With DFT-HSE06, we obtain for LiAlSiS4 (I222) a calculated direct band gap of 4.99 eV.
With DFT-HSE06, we obtain for CaMgCd2Te4 (Pmn21) a calculated direct band gap of 2.36 eV, a mass per unit volume of 4.47 g/cm^3 and an energy relative to the most stable decomposition products of 79 meV atom⁻¹.